Calculated properties

LDA+SOC run on LiLaSTe (P3m1) finished: m_h* (harmonic average over directions) = 0.490 mₑ